DFT results

At the r2SCAN+rVV10//rev-vdW-DF2 level, the reaction CH3OH* → CH2OH* + H* on Ir(211) precovered with 1.6 (EtCp) per nm² (1.82 nm² cell) (remark: not checked against measurements) shows a ΔE_r (each adsorbed species calculated separately) of -0.86 eV.
According to r2SCAN on r2SCAN+rVV10 geometries, a W atom (bonded to 6 F, and to 2 O of the surface) of intact adsorbed WF6 on (-111)-oriented monoclinic ZrO2 after surface hydroxylation (4.5 × 10¹⁴ OH/cm² in bridging sites) (0.75 nm⁻² coverage) (remark: a bond of the surface opens) has a W Bader charge (ground state) of 3.31 e.
According to LAK on r2SCAN geometries, an O atom (bonded to 2 Ga and 1 Zn; 2.91 Å from the defect) at an O vacancy holding one H (charge -1; as H on metal; the missing O was bonded to 1 In and 2 Zn; nearest metals Zn at 1.7 Å, Zn at 1.9 Å, In at 2.3 Å, Ga at 3.3 Å and Ga at 3.7 Å) in amorphous InGaZnO_x (In/Ga/Zn molar ratio 1/2/1) (remark: such values missed their lab check; a learned potential made the glass; metals trap two of the electrons, and in HSE06 such forms are almost never as stable as charge +1) has a ¹⁷O C_Q of 5.49 MHz.
According to B3LYP-D4/C-PCM, the aqueous species Sn(OH)–OSnOH (before the bond indicated by the dash is attacked) has a distance between the central Sn and the leaving O of 2.017 Å.